Computed values

1. Al2NP (space group P3m1), S substituting for P, 1 in 9: PBEsol calculated gap between the highest occupied and lowest unoccupied levels 0.000 eV
2. (11-20) wurtzite aluminum phosphide surface, film thickness 17.4 Å: PBEsol+D3(BJ) electron affinity χ 3.79 eV
3. Hf2 O8 Ti1 Zr1 (space group Pm): PBEsol mean atomic volume 11.0 Å3/atom
4. (110) CsCl-type LiPd surface (space group Pm-3m), film thickness 6.2 Å: PET-OMat-S (machine-learned potential) surface energy σ 1.03 J/m^2
5. MnCoAl2 (space group P4/mmm): PBEsol mean atomic volume 11.9 Å3/atom
6. gallium (space group Cmce): PBEsol density of states N(E) averaged over approximately EF ± 0.2 eV 0.206 states/eV per atom
7. Mo3 S4 Se2, neutral selenium vacancy in a sheet, 36-atom cell, chemical potentials of the pure elements: PBE defect formation enthalpy ΔHf 2.39 eV
8. (001) cubic rubidium borohydride surface (space group F-43m), film thickness 13.9 Å: PBEsol electron affinity χ 0.72 eV
9. N4 Nb1 O2 Sc2 Ta1 (space group Amm2): MACE-MPA-0+D3(BJ) (machine-learned potential) mean atomic volume 16.2 Å3/atom
10. SbFeO3 (space group R3c), neutral Sb vacancy, 30-atom cell, from the pure elements: PBEsol defect formation enthalpy ΔHf 2.86 eV
11. Ge1 Sb2 Se2 Te2 (space group R3m), freestanding sheet, 1L: rVV10 (remark: doubtful) VBM depth below vacuum 5.92 eV
12. Ga2 N1 P1 (space group C2/m): PBEsol (remark: doubtful: it relaxed to a cell whose proportions differ from the given one's by over 8%) density of states N(E) averaged over approximately EF ± 0.4 eV 0.076 states/eV per atom, mixing energy relative to GaP and GaN in the R-3m structure -23.23 meV/atom